DFT results

HSE06 hybrid DFT run on CdSn2Te3 (I4/mmm), (100) surface, 4.4 Å film finished: theoretical bandgap = 1.39 eV
HISS+SOC run on (100)-oriented Zn₂HgS₂Te surface (Imm2), 6.0 Å thin film finished: theoretical bandgap = 2.80 eV
HSE06 hybrid DFT run on ZrTiSn (P4/nmm) finished: theoretical bandgap = 0.00 eV
HSE06 hybrid DFT run on Cu2HPS4 (P1) finished: theoretical bandgap = 2.45 eV
HSE06 hybrid DFT run on Cs2RbAsF6 (Fm-3m), (110) surface, 6.6 Å film finished: theoretical bandgap = 5.11 eV
rev-vdW-DF2 run on Mo₃Nb₂Ta (Cmm2) finished: theoretical bandgap = 0.00 eV
HSE06 hybrid DFT run on (100)-oriented Cu₂CaO₃ surface (Pmmn), 4.1 Å thin film finished: theoretical bandgap = 1.11 eV
HSE06 hybrid DFT run on BaSiF6 (Fm-3m), (110) surface, 12.1 Å film finished: theoretical bandgap = 7.02 eV
HSE03 run on Pd6Ge2As (P-62m) finished: theoretical bandgap = 0.00 eV
PBE0-1/3 run on Y3LaO6 (R-3) finished: theoretical bandgap = 6.56 eV
DFT-LDA run on Ba₂SeH₂ (P-3m1) finished: theoretical bandgap = 1.65 eV
r2SCAN meta-GGA run on (001)-oriented Cr₂Hf₃N₅ surface (I4/mmm), 10.9 Å thin film finished: theoretical bandgap = 0.00 eV
HSE06 hybrid DFT run on (101)-oriented ZnCu₄La₅ surface (P4/mmm), 14.1 Å thin film finished: theoretical bandgap = 0.00 eV
HSE12 run on (11-20)-oriented WNb₃C₄ surface (R-3m), 7.8 Å thin film finished: theoretical bandgap = 0.00 eV
HSE06 hybrid DFT run on RuRhCoAl (P3m1), (11-20) surface, 6.8 Å film finished: theoretical bandgap = 0.00 eV
rev-vdW-DF2 run on CdHg2STe2 (Imm2) finished: theoretical bandgap = 0.00 eV
HSE06 hybrid DFT run on ScRbS₂, (11-20) slab, approximately 10 Å thick, with Na on the outermost Rb sites finished: theoretical bandgap = 2.57 eV
MS-PBEl run on (10-10)-oriented Ag₃Y₃Si₂Ge surface (P-62m), 18.1 Å thin film finished: theoretical bandgap = 0.00 eV
HSE12s run on (110)-oriented Pt₄RhV₅ surface (P4/mmm), 7.6 Å thin film finished: theoretical bandgap = 0.00 eV
HSE03 run on In₃CuCa₃Si₂ (P-62m) finished: theoretical bandgap = 0.00 eV
HISS run on Fe₂Ge, (110) slab, approximately 11 Å thick, with Co on the outermost Fe sites finished: theoretical bandgap = 0.00 eV
TM run on AlInS₃ (Cmc2₁), isolated sheet, layer count 2 finished: theoretical bandgap = 2.53 eV
r2SCAN meta-GGA run on (100)-oriented IrRuLa₄ surface (Cmmm), 4.7 Å thin film finished: theoretical bandgap = 0.00 eV
HSE06 hybrid DFT run on Sn₃Ni₅ (Cmmm) finished: theoretical bandgap = 0.00 eV
PBEsol+SOC run on HfTiNbMn3 (I4/mmm) finished: theoretical bandgap = 0.00 eV
HSEsol run on AgCu9 (P4/mmm), (101) surface, 10.2 Å film finished: theoretical bandgap = 0.00 eV
HSE06 hybrid DFT run on HgZn₂O₃ (C2/m) finished: theoretical bandgap = 2.12 eV
HSE06 hybrid DFT run on (010)-oriented Al₆Cu₂RuW surface (Amm2), 4.3 Å thin film finished: theoretical bandgap = 0.00 eV
DFT (PBEsol) run on Mo₂W₂Ta₃ (P-1) finished: theoretical bandgap = 0.00 eV
HSE06 hybrid DFT run on (110)-oriented RuMo₈ surface (I4/mmm), 6.6 Å thin film finished: theoretical bandgap = 0.00 eV
v2-sregTM run on (10-10)-oriented PtTi₆Te₂ surface (P-62m), 18.7 Å thin film finished: theoretical bandgap = 0.00 eV
r²SCAN+D3(BJ) run on HfPtSe2Te2 (Cm), sheet, 1 layer finished: theoretical bandgap = 0.35 eV